Calculated properties

With r²SCAN+rVV10, we obtain for InPSe₂S₂ (#5) an elastic constant (C11) of 34.8 GPa, an elastic constant (C12) of 24.9 GPa, an elastic constant (C13) of 10.3 GPa, an elastic constant (C22) of 36.8 GPa, an elastic constant (C23) of 21.5 GPa and an elastic constant (C33) of 44.7 GPa.
With r²SCAN, we obtain for MnPt₆Cu (#225) a largest spin moment within a sphere of 4.07 μB.
With r²SCAN, we obtain for Zr12AlSn3 (P4/mmm) a volume of 22.0 Å³/atom.
With r²SCAN, we obtain for SrScMg₂ (#123) a reflectance (450 nm) of 54 %, a reflectance (550 nm) of 50 %, a reflectance (633 nm) of 50 % and a reflectance (650 nm) of 51 %.